transition-state theory on r2SCAN+rVV10 gives an isolated Al adatom on Au(111) under 1.5% biaxial compressive strain (remark: not checked against measurements; only a scale, as the barrier is under 3 kT) a site-to-site jump frequency per path along the easiest direction at 250 °C of 3.2e+11 s⁻¹ and a site-to-site jump frequency per path along the easiest direction at 400 °C of 5.5e+11 s⁻¹.
transition-state theory on r2SCAN+rVV10 predicts that Y/Mo(110) (single adatom) (remark: this method missed its lab check on barriers) has a site-to-site jump frequency per path along the easiest direction at 25 °C of 9.8e+08 s⁻¹, a site-to-site jump frequency per path along the easiest direction at 100 °C of 4.2e+09 s⁻¹, a site-to-site jump frequency per path along the easiest direction at 250 °C of 2.3e+10 s⁻¹ and a site-to-site jump frequency per path along the easiest direction at 400 °C of 5.7e+10 s⁻¹.
transition-state theory on r2SCAN+rVV10 with RPBE's prefactor gives an isolated Ta adatom on Ni(111) under 1.5% biaxial compressive strain (remark: not checked against measurements; only a scale, as the barrier is under 3 kT) a site-to-site jump frequency per path along the easiest direction at 250 °C of 2.3e+11 s⁻¹ and a site-to-site jump frequency per path along the easiest direction at 400 °C of 3.9e+11 s⁻¹.
transition-state theory on rev-vdW-DF2 with r2SCAN+rVV10's prefactor predicts that O_1 on clean TaC(100) (remark: the same calculation in r2SCAN+rVV10 missed its lab check on barriers) has a site-to-site jump frequency per path along the easiest direction at 25 °C of 6.6e-08 s⁻¹, a site-to-site jump frequency per path along the easiest direction at 100 °C of 0.00064 s⁻¹, a site-to-site jump frequency per path along the easiest direction at 250 °C of 23 s⁻¹ and a site-to-site jump frequency per path along the easiest direction at 400 °C of 7800 s⁻¹.
transition-state theory on RPBE with r2SCAN+rVV10's prefactor predicts that Pb/Ru(0001) (single adatom) (remark: the same calculation in r2SCAN+rVV10 missed its lab check on barriers; only a scale, as the barrier is under 3 kT) has a site-to-site jump frequency per path along the easiest direction at 25 °C of 2e+11 s⁻¹, a site-to-site jump frequency per path along the easiest direction at 100 °C of 2.6e+11 s⁻¹, a site-to-site jump frequency per path along the easiest direction at 250 °C of 3.6e+11 s⁻¹ and a site-to-site jump frequency per path along the easiest direction at 400 °C of 4.2e+11 s⁻¹.
transition-state theory on r2SCAN+rVV10 gives Ge/W(100) (single adatom) (remark: this method missed its lab check on barriers; the slab's magnetism may be an artefact) a site-to-site jump frequency per path along the easiest direction at 25 °C of 1.3e-17 s⁻¹, a site-to-site jump frequency per path along the easiest direction at 100 °C of 1.1e-11 s⁻¹, a site-to-site jump frequency per path along the easiest direction at 250 °C of 7.2e-05 s⁻¹ and a site-to-site jump frequency per path along the easiest direction at 400 °C of 0.42 s⁻¹.
transition-state theory on HSE06//r2SCAN+rVV10 with r2SCAN+rVV10's prefactor gives a single Sn adatom on monolayer WS2 (remark: the same calculation in r2SCAN+rVV10 missed its lab check on barriers) a site-to-site jump frequency per path along the easiest direction at 25 °C of 1.1e+06 s⁻¹, a site-to-site jump frequency per path along the easiest direction at 100 °C of 1.9e+07 s⁻¹, a site-to-site jump frequency per path along the easiest direction at 250 °C of 4.6e+08 s⁻¹ and a site-to-site jump frequency per path along the easiest direction at 400 °C of 2.7e+09 s⁻¹.
transition-state theory on r2SCAN+rVV10 predicts that a single Na adatom on Ag(111) (remark: this method missed its lab check on barriers; only a scale, as the barrier is under 3 kT) has a site-to-site jump frequency per path along the easiest direction at 25 °C of 6.7e+11 s⁻¹, a site-to-site jump frequency per path along the easiest direction at 100 °C of 7.4e+11 s⁻¹, a site-to-site jump frequency per path along the easiest direction at 250 °C of 8.2e+11 s⁻¹ and a site-to-site jump frequency per path along the easiest direction at 400 °C of 8.7e+11 s⁻¹.
transition-state theory on r2SCAN+rVV10 with PBEsol's prefactor gives Bi/Ti(0001) (single adatom) (remark: this method missed its lab check on barriers; only a scale, as the barrier is under 3 kT) a site-to-site jump frequency per path along the easiest direction at 25 °C of 1.7e+11 s⁻¹, a site-to-site jump frequency per path along the easiest direction at 100 °C of 2.4e+11 s⁻¹, a site-to-site jump frequency per path along the easiest direction at 250 °C of 3.8e+11 s⁻¹ and a site-to-site jump frequency per path along the easiest direction at 400 °C of 4.8e+11 s⁻¹.
transition-state theory on RPBE with r2SCAN+rVV10's prefactor predicts that a single Ir adatom on one layer of pseudomorphic Cu on Ir(111) (remark: not checked against measurements; it's partly embedded in the top layer; the added element's arrangement is assumed) has a site-to-site jump frequency per path along the easiest direction at 25 °C of 120000 s⁻¹, a site-to-site jump frequency per path along the easiest direction at 100 °C of 4.3e+06 s⁻¹, a site-to-site jump frequency per path along the easiest direction at 250 °C of 2.5e+08 s⁻¹ and a site-to-site jump frequency per path along the easiest direction at 400 °C of 2.4e+09 s⁻¹.
transition-state theory on RPBE with r2SCAN+rVV10's prefactor predicts that a single Co adatom on Cu(100) with Au in a quarter of its top layer (remark: not checked against measurements; the added element's arrangement is assumed) has a site-to-site jump frequency per path along the easiest direction at 25 °C of 270 s⁻¹, a site-to-site jump frequency per path along the easiest direction at 100 °C of 30000 s⁻¹, a site-to-site jump frequency per path along the easiest direction at 250 °C of 6.2e+06 s⁻¹ and a site-to-site jump frequency per path along the easiest direction at 400 °C of 1.2e+08 s⁻¹.
transition-state theory on r2SCAN+rVV10 predicts that F/Re(0001) (single adatom) (remark: this method missed its lab check on barriers; a lower route may have been missed) has a site-to-site jump frequency per path along the easiest direction at 25 °C of 6.6e+07 s⁻¹, a site-to-site jump frequency per path along the easiest direction at 100 °C of 7.4e+08 s⁻¹, a site-to-site jump frequency per path along the easiest direction at 250 °C of 1.2e+10 s⁻¹ and a site-to-site jump frequency per path along the easiest direction at 400 °C of 5.4e+10 s⁻¹.
transition-state theory on rev-vdW-DF2 predicts that Pt/TiN(111) (single adatom, 1 ML NH adsorbed at next-layer N sites) (remark: the same calculation in r2SCAN+rVV10 missed its lab check on barriers; the adatom is metastable, as it's lower once it enters or rearranges the surface; it has partly or wholly broken a bond of the surface; an idealized termination; the prefactor is assumed, and may be tenfold off) has a site-to-site jump frequency per path along the easiest direction at 25 °C of 2.1e+10 s⁻¹, a site-to-site jump frequency per path along the easiest direction at 100 °C of 8.3e+10 s⁻¹ and a site-to-site jump frequency per path along the easiest direction at 250 °C of 4.3e+11 s⁻¹.
transition-state theory on RPBE with PBEsol's prefactor predicts that Mn/Pd(111) (single adatom) (remark: the same calculation in r2SCAN+rVV10 missed its lab check on barriers; the slab's magnetism may be an artefact; only a scale, as the barrier is under 3 kT) has a site-to-site jump frequency per path along the easiest direction at 250 °C of 2.2e+11 s⁻¹ and a site-to-site jump frequency per path along the easiest direction at 400 °C of 3.8e+11 s⁻¹.
transition-state theory on PBEsol gives a single Ir adatom on single-layer MoS2 with its in-plane lattice constant expanded by 3% in both directions (remark: the same calculation in r2SCAN+rVV10 missed its lab check on barriers; the prefactor is assumed, and may be tenfold off) a site-to-site jump frequency per path along the easiest direction at 25 °C of 59 s⁻¹, a site-to-site jump frequency per path along the easiest direction at 100 °C of 12000 s⁻¹, a site-to-site jump frequency per path along the easiest direction at 250 °C of 5.7e+06 s⁻¹ and a site-to-site jump frequency per path along the easiest direction at 400 °C of 1.8e+08 s⁻¹.
transition-state theory on r2SCAN+rVV10 with rev-vdW-DF2's prefactor gives Ag_1 on clean RuO2(110) (remark: this method missed its lab check on barriers; the slab's magnetism may be an artefact; only a scale, as the barrier is under 3 kT) a site-to-site jump frequency per path along the easiest direction at 100 °C of 2e+11 s⁻¹, a site-to-site jump frequency per path along the easiest direction at 250 °C of 4.2e+11 s⁻¹ and a site-to-site jump frequency per path along the easiest direction at 400 °C of 6.3e+11 s⁻¹.
transition-state theory on PBEsol predicts that Fe/Rh(110) (single adatom) (remark: the same calculation in r2SCAN+rVV10 missed its lab check on barriers) has a site-to-site jump frequency per path along the easiest direction at 25 °C of 58000 s⁻¹, a site-to-site jump frequency per path along the easiest direction at 100 °C of 2e+06 s⁻¹, a site-to-site jump frequency per path along the easiest direction at 250 °C of 1.1e+08 s⁻¹ and a site-to-site jump frequency per path along the easiest direction at 400 °C of 1.1e+09 s⁻¹.
transition-state theory on r2SCAN+rVV10 gives Nb_1 on clean AlN(10-10) (remark: this method missed its lab check on barriers; assumes that the spin changes freely along the path; functionals disagree on its spin) a site-to-site jump frequency per path along the easiest direction at 25 °C of 2.3 s⁻¹, a site-to-site jump frequency per path along the easiest direction at 100 °C of 640 s⁻¹, a site-to-site jump frequency per path along the easiest direction at 250 °C of 380000 s⁻¹ and a site-to-site jump frequency per path along the easiest direction at 400 °C of 1.3e+07 s⁻¹.
transition-state theory on PBEsol with r2SCAN+rVV10's prefactor predicts that Ti/Ta(100) (single adatom) (remark: the same calculation in r2SCAN+rVV10 missed its lab check on barriers) has a site-to-site jump frequency per path along the easiest direction at 25 °C of 17000 s⁻¹, a site-to-site jump frequency per path along the easiest direction at 100 °C of 840000 s⁻¹, a site-to-site jump frequency per path along the easiest direction at 250 °C of 6.9e+07 s⁻¹ and a site-to-site jump frequency per path along the easiest direction at 400 °C of 8e+08 s⁻¹.